Computed values

orthorhombic Hf2As (space group No. 62) | r2SCAN | D(EF) with spin-orbit interaction 0.50 per eV per atom